α-cadmium indium selenide, ε<sub>biax</sub> = +0.5% in the (001) plane | LDA | directional harmonic mean hole mass ⟨1/m<sub>h</sub>*⟩⁻¹: 0.736 m_0
WMo3Se2Te6 in P3m1 | rev-vdW-DF2 (remark: doubtful) | directional harmonic mean hole mass ⟨1/m<sub>h</sub>*⟩⁻¹: 1.722 m_0
ZrSi<sub>2</sub>C<sub>3</sub> in No. 156, using the TiSi<sub>2</sub>C<sub>3</sub> cell parameters | LDA | directional harmonic mean hole mass ⟨1/m<sub>h</sub>*⟩⁻¹: 2.001 m_0
4H-zinc sulfide | r²SCAN | directional harmonic mean hole mass ⟨1/m<sub>h</sub>*⟩⁻¹: 0.438 m_0 [lab value: ZnS (phase not stated): hole mass 0.57 m_e (weighted average)]
Ba<sub>2</sub>ZrTiO<sub>6</sub> in No. 25, +0.8% [100] uniaxial strain | PBEsol (remark: doubtful) | directional harmonic mean hole mass ⟨1/m<sub>h</sub>*⟩⁻¹: 1.216 m_0
w-boron nitride in No. 186 | PBEsol | directional harmonic mean hole mass ⟨1/m<sub>h</sub>*⟩⁻¹: 0.692 m_0
KLaSn2O6 in P4/mmm, +3% uniaxial strain along [001] | PBEsol | directional harmonic mean hole mass ⟨1/m<sub>h</sub>*⟩⁻¹: 1.790 m_0 | E<sub>strain</sub>: 8.373 meV per atom | uniaxial stress σ (positive in tension): 6.603 GPa
In<sub>2</sub>GaAlO<sub>6</sub> in No. 187, +4.5% shear deformation between [0001] and [11-20] | PBE (remark: doubtful) | directional harmonic mean hole mass ⟨1/m<sub>h</sub>*⟩⁻¹: 1.838 m_0
InGaAl₂N₄ in No. 156, biaxially strained by +2% in the (11-20) plane | PBE | directional harmonic mean hole mass ⟨1/m<sub>h</sub>*⟩⁻¹: 0.676 m_0
Pb<sub>3</sub>ZrTi<sub>2</sub>O<sub>9</sub> in No. 8 | PBE+rVV10L | directional harmonic mean hole mass ⟨1/m<sub>h</sub>*⟩⁻¹: 0.512 m_0
ordered Sn<sub>0.75</sub>Ge<sub>0.25</sub>O<sub>2</sub> in No. 12 | PBEsol | directional harmonic mean hole mass ⟨1/m<sub>h</sub>*⟩⁻¹: 1.477 m_0
spinel nickel germanate | r²SCAN | directional harmonic mean hole mass ⟨1/m<sub>h</sub>*⟩⁻¹: 1.516 m_0 | max. atomic spin moment m<sub>s</sub>: 1.658 μB [lab value: ordered moment 2.2 μB (spinel, for Ni, neutron diffraction)]